Calculated properties

[RPA@r²SCAN] LiLaNI (space group R3m) (remark: doubtful: it includes the strain energy of another functional's geometry): formation energy = -1.3 eV per atom
[DFT-PBEsol] InGaAlSb3 (space group Cmc21): formation energy = -0.1 eV per atom
[DFT-PBEsol] double perovskite Ba2CdTeO6: formation energy = -2.1 eV per atom
[DFT-HSE06] Sc4CB (space group P2/m): formation energy = -0.3 eV per atom
[DFT-PBEsol] Sc3IrGa2AlGe2 (space group Amm2): formation energy = -0.9 eV per atom
[DFT-r2SCAN] Zr2RhAu (space group P4/mmm): formation energy = -0.6 eV per atom
[vdW-DF-cx] Cs3RbAu2P2 (space group Pm) (remark: doubtful: it includes the strain energy of another functional's geometry): formation energy = -0.5 eV per atom
[MS-B86bl] CoAl3 (space group P63/mmc): formation energy = -0.4 eV per atom [experimental value: CoAl3 (phase not stated): formation enthalpy -36.4 kcal/mol (298 K)]
[DFT-PBEsol] Si4GePd3 (space group R3): formation energy = -0.2 eV per atom
[DFT-PBEsol] ordered In0.6Ga0.4Sb (space group R3m): formation energy = -0.1 eV per atom
[DFT-PBEsol] ScAlSi (space group P-62m): formation energy = -0.6 eV per atom
[DFT (LDA)] TaZrCN (space group P63mc): formation energy = -1.4 eV per atom
[r²SCAN+SOC] Zr5MoSi4 (space group P4/m): formation energy = -0.9 eV per atom
[DFT-r2SCAN] Ta2NbRh (space group P4/mmm): formation energy = -0.3 eV per atom
[DFT-HSE06] ordered CdS0.2Te0.8 (space group R3m) (remark: doubtful: it includes the strain energy of another functional's geometry): formation energy = -0.6 eV per atom
[MACE-MPA-0 (machine-learned potential)] Nb3AuN (space group Pm-3m): formation energy = -0.6 eV per atom
[rMS-RPBEl] ordered Sn0.5Si0.5O2 (space group Cmmm): formation energy = -1.9 eV per atom
[PET-OMat-S (machine-learned potential)] Pb3SnS4 (space group C2/m): formation energy = -0.5 eV per atom
[DFT-PBEsol] Zn3HfTi2N6 (space group C2/m): formation energy = -0.9 eV per atom
[DFT-r2SCAN] YCuAu2 (space group P4/mmm): formation energy = -0.4 eV per atom
[DFT (LDA)] ordered Mg0.8Zn0.2O (space group R-3m): formation energy = -2.6 eV per atom
[WC] Pb5C4Ge (space group Cm) (remark: doubtful: it includes the strain energy of another functional's geometry): formation energy = 1.3 eV per atom
[PET-OMat-S (machine-learned potential)] ordered Cu2Si0.5Ge0.5S3 (space group Cm): formation energy = -0.4 eV per atom
[AM05] Mg3La3AlGa2Si3 (space group C2) (remark: doubtful: it includes the strain energy of another functional's geometry): formation energy = -0.4 eV per atom
[PET-OMat-S+D3(BJ) (machine-learned potential)] YAgS2 (space group P2/m): formation energy = -1.4 eV per atom
[DFT-r2SCAN] Li3NbO4 (lithium orthoniobate) (space group C2/m): formation energy = -2.6 eV per atom
[DFT-r2SCAN] rhombohedral LaGaO3 (space group R-3c): formation energy = -3.0 eV per atom
[TPSS] ordered TiS1.5Te0.5 (space group P3m1) (remark: doubtful: it includes the strain energy of another functional's geometry): formation energy = -1.2 eV per atom
[DFT (LDA)] ordered SnS0.25Se0.25Te0.5 (space group Pm) (remark: doubtful: it includes the strain energy of another functional's geometry): formation energy = -0.3 eV per atom
[MACE-MPA-0 (machine-learned potential)] Sr2CaSe3 (space group P-3m1): formation energy = -2.1 eV per atom
[optB88-vdW] SnMg3SeTe3 (space group Pmm2): formation energy = -0.8 eV per atom
[DFT-r2SCAN] CaRhNi (space group Imma): formation energy = -0.3 eV per atom